Simulation summary

ordered HgS₀.₅Te₀.₅ [I-42d], S-site Br (BrS), 1/8 substitution by LDA => calculated E_gap (HOMO-LUMO) 0.000 eV